With LAK + Landauer transport, we obtain for Zn at the Σ3 (111)[1-10] symmetric tilt grain boundary (coherent twin) in fcc Cu (substituting for Cu, 6.02 solute atoms per nm²) (remark: the same calculation in r2SCAN missed its lab check on pure metals' clean boundaries; the solute hardly binds there; the solute's site lies off the boundary plane; may not be converged) a solute contribution to the specific grain boundary resistance of 0.0219 fΩ m², a resistance-area product of 0.0476 fΩ m², an average electron reflection coefficient of 5.04 % and an area-normalised Landauer conductance, G/A of 1.059 ×10¹⁵ S/m².
Calculations on Sn solute at the bcc Mo Σ3 (110) twist boundary (substitutional (Mo replaced), solute loading 1.19 atoms per nm²) with LAK + Landauer transport (remark: the same calculation in r2SCAN missed its lab check on pure metals' clean boundaries; may not be converged) yield a solute contribution to the specific grain boundary resistance of 0.187 fΩ m², a resistance-area product of 0.979 fΩ m², an average electron reflection coefficient of 52.1 % and an area-normalised Landauer conductance, G/A of 0.5325 ×10¹⁵ S/m².
With r²SCAN + Landauer transport, we obtain for interstitial C at the asymmetric 70° grain boundary (10 -6 -4 1)/(8 -6 -2 -9) in hcp Ru (site ranked 89 of 94 from the most stable by a learned potential, 0.99 solute atoms per nm²) (remark: this method missed its lab check on pure metals' clean boundaries) a solute contribution to the specific grain boundary resistance of 0.085 fΩ m², a resistance-area product of 0.844 fΩ m², a mean electron reflectance with the (10 6̄ 4̄ 1) grain as the incident side of 54.4 %, a mean electron reflectance with the (8 6̄ 2̄ 9̄) grain as the incident side of 59.9 % and an area-normalised Landauer conductance, G/A of 0.6765 ×10¹⁵ S/m².
With PBEsol + Landauer transport, we obtain for aluminum incorporated on the nickel sublattice at the Σ5 (210) symmetric tilt grain boundary about [001] in CsCl-type NiAl (solute coverage 2.73 atoms/nm²) (remark: the same calculation in r2SCAN missed its lab check on pure metals' clean boundaries; may not be converged) a solute contribution to the specific grain boundary resistance of 0.153 fΩ m², a resistance-area product of 0.936 fΩ m², an average electron reflection coefficient of 48.9 % and an area-normalised Landauer conductance, G/A of 0.5226 ×10¹⁵ S/m².